gaseous Hf(MeCp)2Me(OMe), name: methoxo(methyl)bis(methylcyclopentadienyl)hafnium; ωB97M-V//ωB97X-D3(BJ) (remark: not checked against measurements; more diffuse functions might bind the anion more; the ion is at best metastable); EA (adiabatic) -0.37 eV; vertical detachment energy (VDE) of the anion 0.06 eV
CH$_3$CH$_2$CHCH$_2$ on Ru(10-15); rev-vdW-DF2 (remark: this method missed its lab check); binding energy to the surface (negative if bound) -2.00 eV; formation energy relative to CH$_4$(g) and H$_2$(g) 1.47 eV
dissociation of adsorbed SiClOCH(CH$_3$)$_2$ into adsorbed CH$_3$CH(CH$_3$)O and SiCl on the Si-terminated C54 TiSi$_2$(111) surface; RPBE//rev-vdW-DF2 (remark: not checked against measurements); reaction energy relative to isolated adsorbed species, without coadsorbate interactions 0.51 eV
short-circuited W(110)/Hf$_{0.5}$Zr$_{0.5}$O$_2$(001)/W(110) capacitor with a polar Pca2_1 film, sharp-interface monodomain model, 10 cation planes, ordered alloy supercell, W (bcc, Im-3m) strained to the film's in-plane cell, cubic fluorite reference for P; PBEsol with a finer k-mesh on r²SCAN+rVV10 geometries (remark: the same calculation in HSE06 missed its lab check); n-type Schottky barrier with polarisation pointing away from the interface 1.32 eV; Φ$_n$ (P pointing toward the interface) 1.64 eV; Schottky barrier for holes Φ$_{Bp}$ (P away from the contact) 2.72 eV; E$_F$ − E$_V$ at the interface that the polarisation points towards 2.40 eV
β-Si3N4 (space group P63/m), Ge on Si's site, charge -2, Ge relaxed off the site, like an interstitial beside a vacancy, no free-carrier scattering, 1e20 defects/cm³; r²SCAN + T-matrix and Boltzmann transport (remark: this method missed its lab check on dopants that give free carriers; the defect's scattering is probably a little low; may not be converged in the phonon mesh; this method makes the pure crystal's conductivity far too high); 300 K lattice thermal conductivity k$_{⊥c}$ 63.8 W/m-K; κ$_L$ ∥ c at room temperature 111 W/m-K
elementary step Rh(CH$_2$CHCH$_2$)(CH$_2$CHCH)* + * → Rh(CH$_2$CHCH$_2$)* + CH$_2$CHCH* on Rh(211); harmonic transition-state theory on rev-vdW-DF2 (remark: this method missed its lab check on barriers; the saddle has no imaginary mode on a rigid slab); decadic logarithm of the forward rate coefficient in s⁻¹ at 200 °C 9.6; decadic logarithm of the forward rate coefficient in s⁻¹ at 300 °C 10.1; decadic logarithm of the forward rate coefficient in s⁻¹ at 400 °C 10.5; log10(k$_{rev}$/s⁻¹) at 300 °C, per site at unit coverages 10.1
gas-phase reaction e + MoO$_2$F$_2$ → MoOF$_2$ + O⁺ + 2e; r²SCAN-D4//ωB97X-D3(BJ) (remark: not checked against measurements); reaction threshold energy from thermochemistry at 0 K 20.37 eV
amorphous SiO$_2$ with a methylated surface, used as a model of SiOCH, having 2.8 Si-CH$_3$ and 1.4 OH per square nanometer, reaction O-H* + PH3 → O-PH2* + H2, surface cell area 1.45 nm², p = 10 Pa; transition-state theory on ωB97M-V//r²SCAN+rVV10 (remark: r2SCAN+rVV10 missed its lab check on sticking probabilities; one patch of a glass that a learned potential made; the slab may have a lower form); Arrhenius activation energy for reaction from the adsorbed state (250 °C) 3.06 eV; base-10 logarithm of the unimolecular rate constant from the adsorbed state in s⁻¹ at 250 °C -18.3; log10 of the reverse rate constant in s⁻¹ at 250 °C -15.6; log10 of the reaction probability per impingement at T = 250 °C -29.8
amorphous In-Ga-Zn oxide (In:Ga:Zn = 3:1:2), 11 non-hydroxyl O atoms (those within 4 Å of the defect) at interstitial H (charge -1; as a hydroxyl; nearest metals Zn at 2.5 Å, Ga at 2.6 Å, Zn at 2.6 Å, Zn at 2.6 Å and In at 2.7 Å); r²SCAN (remark: not checked against measurements; a learned potential made the glass; it may ionize in a larger cell; metals trap two of the electrons, and in HSE06 such forms are almost never as stable as charge +1; includes a lasting rearrangement of the glass; without the cell's charged background, about 0.2 eV higher per unit of positive charge); average initial-state O 1s core-level binding energy shift relative to the same atoms in the defect-free structure -0.19 eV
SiCl$_4$-adsorbed hydroxylated m-HfO$_2$ (001) surface, 7.6 bridging OH groups/nm², 0.95 intact molecules per nm²; ωB97M-V//r²SCAN+rVV10 (remark: not checked against measurements); ΔE$_{ads}$ (negative means binding) -1.84 eV
decomposition of chemisorbed or physisorbed CH$_3$C(CH$_2$)N to surface-bound CH$_3$C(CH)N and H on Al/Ni-terminated NiAl(110); harmonic transition-state theory on r²SCAN+rVV10//rev-vdW-DF2 (remark: the same calculation in rev-vdW-DF2 missed its lab check on barriers); decadic logarithm of the forward rate coefficient in s⁻¹ at 200 °C 8.2; decadic logarithm of the forward rate coefficient in s⁻¹ at 300 °C 9.0; decadic logarithm of the forward rate coefficient in s⁻¹ at 400 °C 9.7; log10(k$_{rev}$/s⁻¹) at 300 °C, per site at unit coverages 7.8
amorphous In-Ga-Zn oxide (In:Ga:Zn = 1:1:4), O atom (neighbours Ga at 1.85 Å (which has 3 O), Ga at 1.86 Å (4 O), Zn at 2.01 Å (4 O); 3.22 Å from the defect) at an O vacancy holding one H (charge 0; as H on metal; the missing O was bonded to 1 Ga and 2 Zn; nearest metals Ga at 1.8 Å, Zn at 1.9 Å, Zn at 2.1 Å, Zn at 3.2 Å and Zn at 3.2 Å); HSE06 on r²SCAN geometries (remark: not checked against measurements; a learned potential made the glass; this form is never the stable one in HSE06); ¹⁷O Fermi contact term -45.1 MHz; smallest-magnitude principal value of the ¹⁷O hyperfine tensor -30.5 MHz; ¹⁷O HFC tensor principal value of intermediate magnitude -30.8 MHz; ¹⁷O hyperfine principal value (largest in magnitude) -73.9 MHz
aqueous cleavage of the Si-Cl bond of Si(OSiH3)2(OH)-Cl (a cluster model of SiO2 with leftover Cl) by HF, associative pathway, 3 additional explicit waters, etchant concentration 1 mol/L; ωB97M-V/C-PCM//B3LYP-D4 (remark: this method missed its lab check); ΔG(separated reactants → reactant complex) at 25 °C 27.1 kJ/mol; ΔG‡(TS1) relative to separated reactants (Si–F formation + 2 H transfers, 25 °C) 51.7 kJ/mol; Gibbs free energy of the intermediate (adduct) relative to the separated reactants at 25 °C 35.2 kJ/mol; relative free energy of the product complex (PC) at 25 °C, with the sum of the isolated reactants set to zero -18.1 kJ/mol
D019 WIr$_3$, at the r2SCAN equilibrium geometry; r²SCAN; ρ₀λ product along a (constant mean free path approximation) 11.5 ×10⁻¹⁶ Ω m²; ρλ along the c axis at constant λ 8.68 ×10⁻¹⁶ Ω m²; ρ$_{0λ}$ from the directionally averaged conductivity in the constant-mean-free-path approximation 10.4 ×10⁻¹⁶ Ω m²
surface-fluorinated monoclinic ZrO$_2$(-111) (F coverage: 18.0 atoms/nm²), reaction Zr(HCOO)* + 3 F* → Zr vacancy + ZrF3(HCOO)(g) at a top Zr atom (originally bonded to already come out onto the surface, 6.4 Å from its site, and has 6 F), rebuilt surface structure, A$_{cell}$ = 1.33 nm²; RPBE//r²SCAN+rVV10 (remark: not checked against measurements; includes a rearrangement of the surface; the surface has many rebuilt forms, and lower ones may exist; the surface is metastable, as it has a lower form); etch product desorption energy 0.01 eV
gas-phase dissociation APTES → CH3CH2OSi(OCH2CH3)CH2CH2CH2NH2 + OEt, parent molecule: (3-aminopropyl)triethoxysilane; r²SCAN-D4//ωB97X-D3(BJ) (remark: not checked against measurements; a structure keeps a stray imaginary mode); BDE(0 K) 4.75 eV
WAl$_4$ (space group Cm), structure optimized with r2SCAN, axes chosen so that b > a > c; r²SCAN; mean Fermi velocity v$_F$ 3.55 ×10⁵ m/s
RuAl (space group Pm-3m), free-standing 0.58 nm diameter [100] nanowire, 6 atoms/cell, cell formula Al$_3$Ru$_3$; PBEsol on rescaled r²SCAN geometries; density of states at the Fermi level 1.24 states/(eV atom)
a-InGaZnO (In:Ga:Zn = 5:1:6), Ga atom (bonded to 4 O; 3.42 Å from the defect) at interstitial H (charge -1; as H on metal; nearest metals Zn at 1.7 Å, Zn at 1.8 Å, Zn at 2.7 Å, Zn at 3.1 Å and Zn at 3.2 Å); r²SCAN (remark: such values missed their lab check; a learned potential made the glass; usually not the lowest form at this charge); nuclear quadrupole coupling constant C_Q of ⁷¹Ga -10.3 MHz; quadrupole asymmetry parameter η 0.10
Sr/Ti co-substituted wurtzite GaN with cation-site fractions of 4.17% Sr and 4.17% Ti, fully relaxed Ga$_{44}$Sr$_2$Ti$_2$N$_{48}$ supercell, one special quasi-random structure; LDA (remark: the same calculation in HSE06 missed its lab check); calculated E$_g$ (counting any defect levels) 1.80 eV
gaseous WCp(CO)(NO)⁻, doublet, anion of: carbonyl(cyclopentadienyl)(nitrosyl)tungsten; ωB97X-D3(BJ); zero-point energy correction 2.718 eV
[VF$_4$(H$_2$O)$_2$]2− in water, distorted octahedral, quartet; B3LYP-D4/C-PCM with no outer waters; maximum harmonic frequency ω$_{max}$ 3805 cm⁻¹
non-crystalline InGaZnO$_4$, Ga atom (bonded to 5 O; 3.83 Å from the defect) at an O vacancy (charge +2; the missing O was bonded to 1 In and 3 Zn; nearest metals Zn at 2.0 Å, Zn at 2.1 Å, In at 2.3 Å, Zn at 2.6 Å and In at 3.2 Å); HSE06 on r²SCAN geometries (remark: such values missed their lab check; a learned potential made the glass); nuclear quadrupole coupling constant C_Q of ⁷¹Ga -21.0 MHz
Ge DB with Ge_2O backbonding near the HfO$_2$/Ge(001) interface, d = 0.3 Å into Ge, interface 2: lower Ge(001)/HfO$_2$; TASK (remark: one site in one model; shallow levels aren't counted); most stable defect charge state with the Fermi energy at the top of the germanium valence band 0.00 e; equilibrium charge state at E$_F$ = E$_C$ in Ge -1 e
added copper atom in amorphous SiOₓ at x = 1.5, defect charge 0, ensemble average over cells; DD-PBE0 on r²SCAN geometries (remark: not checked against measurements; the glass is a bond-switching model); barrier to diffuse 10 Å from its lowest-energy site 1.24 eV
CrB-type SrGe, structure optimized with r2SCAN, axes chosen so that b > a > c; r²SCAN + spin-orbit coupling + Boltzmann transport with a constant relaxation time (remark: the same calculation in r2SCAN missed its lab check on Hall coefficients for a constant mean free path; so anisotropic that a polycrystal's value can lie far from the mean); normal Hall coefficient at 295 K (low field along a, negative for n-type conduction) -7.13 ×10⁻¹⁰ m³/C; normal Hall coefficient at 295 K (low field along b, negative for n-type conduction) 13.0 ×10⁻¹⁰ m³/C; ordinary Hall resistivity per unit field ρ$_H$/B at 295 K for weak B along c (negative for electron-like conduction) -9.69 ×10⁻¹⁰ m³/C; low-field ordinary Hall constant at 295 K, averaged over field directions (positive if hole-like) -1.27 ×10⁻¹⁰ m³/C
second intermediate in Ga–O bond cleavage of GaF$_2$(H$_2$O)-OGa(OH)$_2$(H$_2$O) (Ga$_2$O$_3$ cluster model) by H$_3$PO$_4$ in water, 3 further explicit waters, etchant at 1 mol/L, a path on which the metal first binds the new group; at this point: with the bond whole and a new group other than water on the metal; B3LYP-D4/C-PCM; Ga–O(leaving group) distance 2.000 Å
aqueous SiF$_3$-CH$_2$SiH$_3$ + HF$_2$⁻ reaction (Si-C bond broken, SiC or SiCO cluster model), associative pathway, 3 additional explicit waters, etchant concentration 1 mol/L; LC-ωPBE-D3(BJ)/SMD//B3LYP-D4 (remark: this method missed its lab check); ΔG(separated reactants → reactant complex) at 25 °C 30.0 kJ/mol; ΔG‡(TS1) vs. separated reactants (Si–F formation, 25 °C) 36.9 kJ/mol; relative Gibbs energy of intermediate 1 (adduct, 25 °C, separated reactants = 0) 6.5 kJ/mol; ΔG‡ of TS2 (Si–F bond making with H transfer, 25 °C) measured from the separated reactants 36.8 kJ/mol; G$_{rel}$ of intermediate 2 (adduct, 25 °C, reference: reactants at infinite separation) 29.7 kJ/mol; Gibbs energy of the third transition state relative to the separated reactants (Si-C breaks and 3 H transfers, 25 °C) 111.4 kJ/mol
W(CO)$_6$ adsorbed on the bare (111) facet of Ir, 0.98 intact molecules per nm²; r²SCAN+rVV10 (remark: at best metastable, as a reacted form is lower in r2SCAN+rVV10); substrate deformation energy E$_{def}$,sub 0.59 eV; E(adsorbate in adsorbed geometry) − E(relaxed free adsorbate) 2.19 eV; interaction energy of adsorbate and substrate frozen in their adsorbed geometries -4.81 eV; nonlocal correlation contribution to the adsorption energy (dispersion) -1.01 eV
cleavage of the Si–Ge bond by aqueous HF$_2$⁻ in the SiH$_2$(OH)-Ge(SiH$_3$)$_3$ cluster model of SiGe, associative pathway, 3 additional explicit waters, etchant concentration 1 mol/L; LC-ωPBE-D3(BJ)/SMD//B3LYP-D4 (remark: this method missed its lab check; in ωB97M-V/SMD it lies below a neighboring minimum, so is no barrier from that side; the vibrations don't confirm a saddle); Gibbs energy of the Si–Ge cleavage transition state (TS2) at 25 °C measured from the reactants at infinite separation 52.9 kJ/mol
SiHBr on Mo(110); optB88-vdW//rev-vdW-DF2 (remark: the same calculation in rev-vdW-DF2 missed its lab check; some starts fell apart, so it may be short-lived); formation energy (gas-phase references: SiH$_4$, HBr, H$_2$) -2.63 eV
one Rh atom on free-standing graphene with a single C vacancy, at 4% biaxial tension; r²SCAN+rVV10 (remark: not checked against measurements; leaving the opening costs more); through-sheet diffusion barrier from where the atom lands 2.01 eV